Simulation summary

tetragonal barium titanium nitride BaTiN₂ (space group P4/nmm, No. 129); DFT-PBEsol; Debye temperature derived from elastic moduli 390.2 K
CdBe7S5Se3 (space group P3m1), +1.5% biaxial strain in the (0001) plane; DFT-PBEsol (remark: without LO-TO splitting); highest phonon wavenumber at q = 0 (without LO–TO splitting) 628 1/cm
antiperovskite La3InO (space group Pm-3m), +0.75% uniaxial strain along [110]; DFT-r2SCAN; wavenumber of the lowest-lying optical phonon at the Brillouin zone centre (negative if imaginary) 83.93 1/cm
orthorhombic ordered Ga₀.₂Al₀.₈N (space group Immm, No. 71); DFT-PBEsol; bulk modulus 258 GPa
trigonal barium calcium selenide Ba₂CaSe₃ (space group P3̄m1, No. 164); DFT (LDA); second-order elastic constant C13 35.42 GPa; second-order elastic constant C33 74.53 GPa; second-order elastic constant C44 37.93 GPa; νH 0.263; polycrystalline longitudinal sound velocity 4.093 km/s; S-wave velocity of the polycrystalline material 2.322 km/s
cubic magnesium platinum arsenide MgPtAs (space group F4̄3m, No. 216); DFT-HSE06; average volume per atom 18.5 A^3/atom
Cd3ZnS2Te2 (space group Pmm2); DFT-PBEsol; calculated electronic band gap 0.49 eV
Y3Li2Ag (space group P4/mmm); DFT-r2SCAN; out-of-plane (c-axis) ρλ product 21.51 10⁻¹⁶ Ω m²
L12 TiPd3 (space group Pm-3m), +3% uniaxial strain along [111]; AM05; calculated electronic band gap 0.00 eV
orthorhombic intermetallic V₄WOs (space group Cmmm, No. 65); DFT-HSE06; electronic density of states near the Fermi level (within about 0.2 eV) 0.385 states/eV per atom
In5N2PAs2 (space group Imm2); DFT-PBEsol; average volume per atom 21.7 A^3/atom
Ag2ZnSnTe4 (space group I-4), +0.75% biaxial strain in the (001) plane; DFT (LDA); total energy per atom referenced to zero strain 0.522 meV per atom; mean biaxial stress (tension positive) 0.370 GPa
hexagonal C3 N1 Sc5 (space group P6₃mc, No. 186); SOGGA (remark: doubtful: differences from other cells or methods may come from unequal k-meshes, smearings or other settings; without LO-TO splitting); highest phonon wavenumber at q = 0 (without LO–TO splitting) 633 1/cm
CaPbF6 (space group Fm-3m), at 4 GPa; GW (G0W0@r²SCAN); calculated minimum vertical band gap 7.904 eV
tetragonal calcium cadmium zinc telluride CaCd₂ZnTe₄ (space group I4̄, No. 82); DFT-PBEsol; wavenumber of the lowest-lying optical phonon at the Brillouin zone centre (negative if imaginary) 33.80 1/cm
cubic ordered Hg₀.₂₅Zn₀.₇₅Te (space group P4̄3m, No. 215); B3LYP+SOC; calculated electronic band gap 1.12 eV
monoclinic lead tin telluride PbSn₅Te₆ (space group C2/m, No. 12); DFT-PBEsol; average volume per atom 31.4 A^3/atom
tetragonal intermetallic TaRuRh₂ (space group P4/mmm, No. 123); RPA@PBEsol (remark: doubtful: it includes the strain energy of another functional's geometry); ΔHf -0.49 eV atom⁻¹
Y2RhGa3 (space group Cm); DFT-r2SCAN; average volume per atom 19.7 A^3/atom
rhombohedral Al3 Ga2 P1 Sb4 (space group R3m, No. 160); M06; calculated electronic band gap 1.16 eV
tetragonal lead chloride PbCl₄ (space group I4̄2m, No. 121); HSE06+BSE; exciton binding energy (lowest direct state) 2.048 eV; spectral position of the lowest-energy bright exciton 1.741 eV
tetragonal hafnium nickel silicide HfNi₂Si₂ (space group I4/mmm, No. 139); DFT-PBEsol; intrinsic resistivity at 300 K 12.1 micro-ohm cm
rhombohedral O6 S2 Sr1 (space group R3, No. 146); r²SCAN+D3(BJ)-ATM; static relative permittivity 3.6
rhombohedral ordered Rb₂S₀.₅Se₀.₅ (space group R3̄m, No. 166); PET-OMAD-S+D3(BJ) (machine-learned potential); wavenumber of the lowest-lying optical phonon at the Brillouin zone centre (negative if imaginary) 40.92 1/cm